Computed values

crystal & space group & case & theory & result \\
\hline
MgCdZn$_2$O$_4$ (0 1 0) surface & Amm2 & 8.0 Å slab & GGA-PBE & mean distance to the nearest neighbour 1.854 Å; distance between the film's outermost nuclei 8.121 Å; shortest distance between two atoms 1.763 Å \\
AgSnSe$_2$ (11$\bar{2}$0) surface & R$\bar{3}$m & 8.1 Å slab & GGA-PBE & mean distance to the nearest neighbour 2.633 Å; distance between the film's outermost nuclei 6.325 Å; shortest distance between two atoms 2.495 Å \\
VGe2As & R3m & sheet, 3 layers & rev-vdW-DF2 & mean distance to the nearest neighbour 2.505 Å; height between the outermost atoms 17.68 Å; mean spacing of the layers 6.709 Å \\
HfPtBi (1 1 0) surface & I4mm & 9.7 Å slab & GGA-PBE & mean distance to the nearest neighbour 2.811 Å; distance between the film's outermost nuclei 7.458 Å; shortest distance between two atoms 2.589 Å \\
MoCo (1 0 1) surface & P4/mmm & 8.5 Å slab & GGA-PBEsol & mean distance to the nearest neighbour 2.501 Å; distance between the film's outermost nuclei 6.250 Å; shortest distance between two atoms 2.481 Å \\
Zn$_2$PBr & R3m & freestanding sheet, 2-layer slab & PBE+D3(BJ) & mean distance to the nearest neighbour 2.364 Å; height between the outermost atoms 10.45 Å; mean spacing of the layers 6.814 Å \\
SnGeSeTe & Pmc2$_1$ & freestanding sheet, 1-layer-thick film & rev-vdW-DF2 & mean distance to the nearest neighbour 2.717 Å; height between the outermost atoms 2.761 Å; lattice constant a 4.205 Å; lattice constant b 4.668 Å \\
Li$_9$Al$_4$ (1 1 0) surface & P$\bar{1}$ & 4.3 Å slab & GGA-PBE & mean distance to the nearest neighbour 2.733 Å; distance between the film's outermost nuclei 4.257 Å; shortest distance between two atoms 2.614 Å \\
AgNiCuAl (1 1 0) surface & P4mm & 8.2 Å slab & GGA-PBEsol & mean distance to the nearest neighbour 2.459 Å; distance between the film's outermost nuclei 6.431 Å; shortest distance between two atoms 2.318 Å \\
WMoS$_3$Te & Pm & freestanding sheet, 2-layer slab & r2SCAN+D3(BJ) & mean distance to the nearest neighbour 2.448 Å; height between the outermost atoms 10.11 Å; mean spacing of the layers 6.621 Å \\
CuZn (11$\bar{2}$0) surface & R$\bar{3}$m & 5.3 Å slab & GGA-PBEsol & mean distance to the nearest neighbour 2.460 Å; distance between the film's outermost nuclei 3.918 Å; shortest distance between two atoms 2.417 Å \\
fluorite-type SrCl2 & Fm-3m & (111) surface, 16.0 Å film & GGA-PBEsol & mean distance to the nearest neighbour 2.990 Å; distance between the film's outermost nuclei 14.15 Å \\
θ-Al$_2$O$_3$ (1 0 0) surface & - & 17.4 Å slab & GGA-PBE & mean distance to the nearest neighbour 1.803 Å; distance between the film's outermost nuclei 15.53 Å; shortest distance between two atoms 1.763 Å \\
NbMo$_5$ & - & (100)-cut slab, thickness ≈ 8 Å, indexed as {111} in the underlying cubic cell, Ta substituted for the outermost Mo & GGA-PBE & mean distance to the nearest neighbour 2.639 Å; height between the outermost atoms 6.966 Å; distance from a replaced site to the nearest atom of the rest of the film 2.570 Å \\
rock-salt HfN (0 0 1) surface & Fm$\bar{3}$m & 6.8 Å slab & GGA-PBE & mean distance to the nearest neighbour 2.213 Å; distance between the film's outermost nuclei 4.733 Å; shortest distance between two atoms 2.145 Å \\
Sc3Cd & P63/mmc & (0001) surface, 15.6 Å film & GGA-PBE & mean distance to the nearest neighbour 3.143 Å; distance between the film's outermost nuclei 13.03 Å; shortest distance between two atoms 3.097 Å \\